Simulation summary

| Crystal | Space group | System | Method | Work function [eV] |
|---|---|---|---|---|
| CrTiHfN3 | Imm2 | (010) surface, 4.3 Å film | vdW-DF-cx | 3.36 |
| orthorhombic MgNi₂P | Pnma, #62 | (100) face, 12.8 Å film | DFT (r2SCAN) | 3.43 |